Calculated properties

With HSE06 ΔSCF on r2SCAN geometries, we obtain for a complex of a boron-on-nitrogen antisite and magnesium incorporated on the boron sublattice in hexagonal BN (at the measured lattice, charge +3, atom: B with 3 N at 1.47 to 1.55 Å, part of the defect) (remark: such values missed their lab check, which had only other elements) a core-level B 1s binding-energy shift (relative to the perfect crystal) of 4.71 eV.